DFT results

With PET-OMat-S (machine-learned potential), we obtain for a (100) slab of NiPd2RuGe2 (P4_2/nmc) (5.5 Å thick layer) a surface energy of 1.44 J/m².

Calculations on the neutral Co vacancy in Ni2CoRb2S4 (Fmmm) (36-atom supercell, elemental reference states) with HSE06 (remark: doubtful: it includes the strain energy of another functional's geometry) yield a formation energy of 2.96 eV.

With GGA-PBEsol, we obtain for a (100) slab of SrHN (Cmcm) (12.9 Å thick layer) an ionization potential of 2.24 eV.

Calculations on Cl substituting for S in 2H-TaS2 (P63/mmc) (1 in 16) with SCAN+rVV10 (remark: doubtful: the cells may differ in a second way, such as a distortion that only some of them made, so their differences needn't come from the stated change) yield a density of states within about 0.4 eV of the Fermi level of 0.465 states/eV per atom.

Calculations on neutral Ga on the Zr site (15-fold site) in GaZr3O (Cmcm) (30-atom supercell, elemental reference states) with r²SCAN+D3(BJ)+SOC yield a formation energy of 1.37 eV.

With MVS, we obtain for a (100) slab of Mo9Ta2 (P-1) (15.5 Å thick layer) a work function of 4.05 eV.

Calculations on substitutional Tl on the In site (site 2 of 2) in InKBr3 (P-3) (1-in-8 replacement) with DD-RSH-CAM yield a computed widest gap near the Fermi level of 4.125 eV and a computed gap between filled and empty levels of 4.125 eV.

With r²SCAN, we obtain for the (001) surface of LiYF4 (I41/a) (13.3 Å film) an electron affinity of 1.31 eV.

With r²SCAN, we obtain for CaTiIr2Ge (I-4m2) a computed band gap of 0.00 eV.

Calculations on a (001) slab of MoNb2Ti4 (P-1) (6.0 Å thick layer) with GGA-PBEsol yield a density of states within about 0.2 eV of the Fermi level of 1.259 states/eV per atom.

Calculations on substitutional P on the Se site (4-fold site) in SnSr2Se4 (Ama2) (1-in-16 replacement) with r²SCANh (remark: doubtful) yield a computed widest gap near the Fermi level of 1.202 eV.

Calculations on neutral interstitial Sc in ScBaB2O6 (R-3) (30-atom supercell, elemental reference states) with optB88-vdW (remark: doubtful: it includes the strain energy of another functional's geometry) yield a formation energy of -8.07 eV.

Calculations on Rh substituting for Hf (15-fold site) in Hf5Si3 (P63/mcm) (1 in 20) with r²SCAN+SOC yield a density of states within about 0.4 eV of the Fermi level of 0.514 states/eV per atom.

With r²SCAN+rVV10, we obtain for the neutral Pt vacancy (site 3 of 5) in Pt14FeTa (P4/mmm) (32 atoms/cell) (remark: doubtful) a net spin moment of the cell of 11.41 μB.

Calculations on substitutional Sn on the Nb site in niobium tetratelluride (C2/c) (1-in-6 replacement) with HSE06 yield a computed gap between filled and empty levels of 0.000 eV.

With PET-OMat-S (machine-learned potential), we obtain for substitutional Ca on the Mg site in Au6NiMg (P4/mmm) (1-in-4 replacement) a substitution energy of -0.23 eV.

Calculations on CuSc5S8 (F-43m) with PET-MAD-S 1.6 (machine-learned potential) yield a formation energy of -2.00 eV per atom.

With r²SCAN+rVV10, we obtain for the (110) surface of TiRuRhAl (F-43m) (10.6 Å film) a work function of 4.55 eV.

With PET-OMAD-S (machine-learned potential), we obtain for the neutral Cu vacancy in Cu6MgO8 (Fm-3m) (30-atom supercell, elemental reference states) a formation energy of 2.54 eV.

With GFN1-xTB (tight binding), we obtain for Si7C (Pm) a density of states within about 0.4 eV of the Fermi level of 0.116 states/eV per atom.

Calculations on bismuth platinate (Fd-3m) with HSE06 yield a computed widest gap near the Fermi level of 2.091 eV and a computed gap between filled and empty levels of 2.091 eV.

With r²SCAN, we obtain for a (11-20) slab of Ga5N2P2Sb (R3m) (7.3 Å thick layer) a mean distance to the nearest neighbour of 2.109 Å, a distance between the film's outermost nuclei of 7.139 Å and a shortest distance between two atoms of 1.874 Å.

With HSE06, we obtain for MnMo5Nb6 (Immm) a density of states within about 0.4 eV of the Fermi level of 0.572 states/eV per atom.

Calculations on Tc2P3 (C2/m) with GGA-PBEsol yield a density of states within about 0.4 eV of the Fermi level of 0.315 states/eV per atom.